First-principles data

We ran r²SCAN+rVV10 on Pb(111) on top of Al-ended 312 MAX-structured Ti$_{3}$AlC$_{2}$(0001) and found that its ideal work of separation is 1.31 J/m², its work of adhesion (capped at twice the metal surface energy) is 0.931 J/m², its equilibrium contact angle is 0 degrees and its equilibrium interfacial distance d$_{0}$ is 2.53 Å.
When K$_{2}$HfO$_{3}$ (P6$_{3}$/mcm) is calculated with r2SCAN, the computed E$_{gap}$ is 4.9 eV.
We ran r2SCAN on the (1 1 2) YCu$_{6}$Ge$_{2}$ surface (P4/mmm) and found that its E$_{vac}$ − E$_{F}$ is 4.5 eV.
We ran r²SCAN+rVV10 on cubic Rb$_{2}$Te(111) deposited on hexagonal WSe$_{2}$(0001) and found that its ideal work of separation is 0.237 J/m², its shortest film–substrate distance is 3.62 Å and its interface dipole (ID) is -1.05 eV.
When a CoCu/a-HfSiO$_{4}$ stack is calculated with r2SCAN (remark: a learned potential made the glass), the vacuum work function of the separated metal slab is 4.40 eV and the unrelaxed W$_{ad}$ is 0.891 J/m².
We ran r²SCAN+rVV10 on P4/nmm Bi2OS2(001) on Fm-3m PbSe(100) and found that its ideal work of separation is 0.394 J/m², its shortest film–substrate distance is 3.26 Å and its interface dipole (ID) is 0.125 eV.
We ran r²SCAN+rVV10 on CuAu(101) on top of anti-CdI2-structured Ta$_{2}$C(0001) and found that its ideal work of separation is 4.19 J/m², its work of adhesion (capped at twice the metal surface energy) is 2.81 J/m², its equilibrium contact angle is 0 degrees and its equilibrium interfacial distance d$_{0}$ is 2.20 Å.
When hexagonal Ti$_{2}$GaC(0001) deposited on cubic LuS(100) is calculated with r²SCAN+rVV10, the ideal work of separation is 2.39 J/m², the shortest film–substrate distance is 2.59 Å and the Φ(Ti$_{2}$GaC) − Φ(LuS) is 2.30 eV.
When Dy$_{2}$FeGa$_{6}$ (Fm-3m) is calculated with r2SCAN, the mass of Mg taken up in step 1 relative to initial sample mass is 1.4 %.
When tetragonal V$_{3}$B$_{2}$(201) deposited on cubic CdS(110) is calculated with r²SCAN+rVV10, the shortest film–substrate distance is 2.29 Å and the interface dipole (ID) is 0.168 eV.
When cubic CsF(100) covered by cubic SrS(100) is calculated with r²SCAN+rVV10 with HSE06 band edges, the barrier height for holes going from SrS to CsF is 4.45 eV and the barrier height for electrons going from CsF to SrS is 0.517 eV.
When P63mc BeO(10-10) on Pnnm FeAs2(101), fit 2 is calculated with r²SCAN+rVV10, the ideal work of separation is 0.503 J/m², the shortest film–substrate distance is 2.43 Å and the interface dipole (ID) is -0.400 eV.
We ran r²SCAN+rVV10 with HSE06 band edges on monolayer CaFI stacked on monolayer GeH and found that its barrier height for electrons going from GeH to CaFI is 1.41 eV.
We ran r²SCAN+rVV10 on F-43m CdTe(111)A on P63/mmc MoTe2(0001), fit 2 and found that its ideal work of separation is 0.161 J/m², its shortest film–substrate distance is 3.61 Å and its interface dipole (ID) is -0.157 eV.
We ran HSE06 with spin–orbit coupling on the ZnCdTe (Zn content 18.75%)/ZnCdTe (Zn content 31.25%) heterojunction grown on CdTe(001) and found that its barrier height for electrons going from Zn$_{0.1875}$Cd$_{0.8125}$Te to Zn$_{0.3125}$Cd$_{0.6875}$Te is 0.0461 eV, its barrier height for holes going from Zn$_{0.1875}$Cd$_{0.8125}$Te to Zn$_{0.3125}$Cd$_{0.6875}$Te is -0.0432 eV, its computed bandgap of Zn$_{0.1875}$Cd$_{0.8125}$Te is 1.28 eV and its computed bandgap of Zn$_{0.3125}$Cd$_{0.6875}$Te is 1.29 eV.
We ran r²SCAN+rVV10 with HSE06 band edges on monolayer YOI stacked on monolayer HfSSe and found that its barrier height for electrons going from HfSSe to YOI is 2.37 eV.
When P63/mmc InSe(0001) on P63/mmc MoTe2(0001) is calculated with r²SCAN+rVV10, the ideal work of separation is 0.243 J/m², the shortest film–substrate distance is 3.71 Å and the interface dipole (ID) is 0.100 eV.
When cubic AlSb(110) covered by cubic Ca$_{3}$SnO(110) is calculated with r²SCAN+rVV10 with HSE06 band edges, the barrier height for holes going from Ca$_{3}$SnO to AlSb is 0.707 eV and the barrier height for electrons going from AlSb to Ca$_{3}$SnO is -0.607 eV.
We ran r²SCAN+rVV10 on rhombohedral Al$_{2}$O$_{3}$(0001) deposited on cubic NaBr(110) and found that its ideal work of separation is 1.01 J/m², its shortest film–substrate distance is 2.29 Å and its interface dipole (ID) is -0.284 eV.
We ran r²SCAN+rVV10 on cubic NbN(100) deposited on orthorhombic BaSiN$_{2}$(010) and found that its shortest film–substrate distance is 2.88 Å and its interface dipole (ID) is 1.43 eV.
When F-43m ZnTe(110) on Cc Cu2SnS3(010) is calculated with r²SCAN+rVV10, the ideal work of separation is 0.495 J/m², the shortest film–substrate distance is 2.38 Å and the interface dipole (ID) is -0.212 eV.
We ran r²SCAN+rVV10 on Zn2Sn2As3N (C2) and found that its adhesion energy per unit area on MgO(001) at the r²SCAN+rVV10 level is 0.34 J/m² and its wetting ratio W$_{ad}$/2γ with MgO(001) (r²SCAN+rVV10) is 0.20.
When tetragonal SrNb$_{4}$O$_{6}$(001) deposited on rhombohedral KNdTe$_{2}$(10-14) is calculated with r²SCAN+rVV10, the shortest film–substrate distance is 2.60 Å and the interface dipole (ID) is -0.958 eV.
We ran r²SCAN+rVV10 on Fm-3m Cu(111) on F-43m InAs(110), fit 2 and found that its shortest film–substrate distance is 2.43 Å and its interface dipole (ID) is 0.540 eV.